Simulation summary

r2SCAN molecular dynamics gives one impact of a neutral 25 eV Ar atom on fluorinated m-HfO2(-111) (18.3 F/nm²) (incident along the normal, aimed at a point 0.1 Å from the highest atom, which is F, on a line that passes 0.08 Å from F 1.8 Å above the top and 0.69 Å from Hf at the top, slab at 0 K, depths below the host's highest atom, negative above it) (remark: the total energy wasn't well conserved; one trajectory, not a mean) a potential energy gain after 97.9 fs of 14.45 eV, a potential energy gain after 138.3 fs of 12.83 eV and a potential energy gain after 390.3 fs of 8.67 eV.

r2SCAN+rVV10//rev-vdW-DF2 predicts that the reaction Ru(EtCp)(dmpd)* → Ru(EtCp)* + dmpd* on Ru(0001) precovered with 10.1 H per nm² (1.59 nm² cell, dmpd: 2,4-dimethylpentadienyl) (remark: the same calculation in rev-vdW-DF2 missed its lab check on clean surfaces' barriers; the search may have missed a lower arrangement of the layer; only an estimate, as no saddle converged; the clean surface's value is doubtful; further bonds break past the saddle) has a ΔETS relative to the clean surface (gas-phase reference for both) of 0.08 eV.

PW6B95-D3(BJ)//ωB97X-D3(BJ) predicts that the pre-reaction complex of the gas-phase reaction MoOF4 + Si(OSiH3)3 → MoOF3 + SiF(OSiH3)3 (doublet; second reactant: a molecular model of an E′ centre, which is a threefold Si with an unpaired electron; surface modeled: silica) (remark: not checked against measurements) has an enthalpy change from the free reactants at 298 K of -56.4 kJ/mol.

PBE0-D3(BJ) predicts that the gas-phase reaction GeMe3Cl → GeMe2Cl + Me has a ΔH_diss(298 K) of the bond of 326.6 kJ/mol and an entropy of reaction, ΔS_rxn (T = 298 K, P = 1 bar) of 171 J/(mol K).

r2SCAN+rVV10 gives the reaction Zn* + Cl* + H(Me2amd)(g) → Zn(Me2amd)* + HCl(g) (Me2amd = N,N'-dimethylacetamidinate) at a top Zn atom (originally bonded to 4 Cl) on (100) facet of δ-ZnCl2 (surface unit cell of 1.82 nm²) (remark: not checked against measurements) a reaction energy of the ligand's uptake of 0.29 eV.

r2SCAN+rVV10 predicts that a free-standing (111) slab of monoclinic (P21/c) Hf0.5Zr0.5O2 with 5 cation layers (ordered in alternate Hf and Zr planes, 1×2 simulation cell, zero adsorbate coverage) (remark: not checked against measurements; the k-mesh can miss a band edge) has a bulk-referenced electron affinity (average of the two surfaces) of 3.00 eV.

B3LYP-D4/C-PCM predicts that Y(OH)2(H2O)–OSi(OH)3 in an aqueous environment (starting structure, before any attack on the bond at the dash) has a length of the Y–O bond to the leaving group of 2.156 Å.

PBEsol on HSE06 geometries gives interstitial C (charge +2; 2.3 Å into the 4H-SiC from the interface at the C face (000-1) of 4H-SiC; nearest its centre are C at 0.0 Å, C at 1.3 Å and C at 1.3 Å) in a stack of SiO2 on the basal planes of 4H-SiC (remark: atoms' shifts narrowly missed their lab check; one small model of the interface) a defect-induced C 1s BE shift without final-state effects (one atom 1.3 Å from the defect center, lower signed value of the 2 site types there) of 0.87 eV, an initial-state C 1s BE shift due to the defect for the atom with the higher of 2 distinct values 1.3 Å from its center of 2.75 eV, a defect-induced initial-state ΔEB(Si 2p) for one atom at a distance of 2.2 Å from the defect center of 1.92 eV, a defect-induced initial-state Si 2p binding-energy shift averaged over 2 atoms 2.4 Å from the defect center of 1.42 eV, a defect-induced initial-state ΔEB(Si 2p) for one atom at a distance of 2.6 Å from the defect center of 1.47 eV and a defect-induced C 1s BE shift without final-state effects (one atom 2.7 Å from the defect center, lower signed value of the 2 site types there) of 0.83 eV.